First-principles data

clean (110) surface of tungsten, WF6 adsorbed on a full inhibitor layer of acetylacetone (enol) (bound by Hacac → C5H7O2* + ½ H2; 2.7 per nm²), 1.48 nm² cell | r2SCAN+rVV10 (remark: the adsorbed precursor is ionized, so this holds only at about one per cell) | shortest distance from the molecule's F to an inhibitor's H: 2.18 Å | height of the precursor's W above the undisturbed layer's top heavy atom: 2.7 Å | net Bader charge of the adsorbed molecule: -0.50 e